DFT results

Task: estimate the r2SCAN meta-GGA result for mercury(II) telluride (HgTe) (F-43m, No. 216) (-2% biaxial strain in the (110) plane).
Answer: strain-induced change in total energy 5.736 meV atom⁻¹ and mean in-plane normal stress in the tension-positive convention -1.305 GPa